We ran r2SCAN on IrLaSr2O6 in C2/m, #12 and found that its average Bader volume of Sr is 17.4 Å³, its average Bader volume of La is 17.8 Å³, its average Bader volume of Ir is 11.3 Å³ and its average Bader volume of O is 14.1 Å³.
When C13H9N5O2 in P-1, #2 is calculated with r2SCAN+rVV10 shifted to the HSE06 gap, the direct-transition absorption onset at α = 1 × 10⁴ cm⁻¹ is 3.00 eV, the calculated offset of the absorption onset above the band gap is 0.06 eV, the direct-transition absorption onset at α = 10 × 10⁴ cm⁻¹ is 3.12 eV, the coefficient of direct absorption for 589 nm light is 0.00 per μm and the photovoltaic efficiency limit of a 0.5 μm film from direct optical transitions is 4.3 %.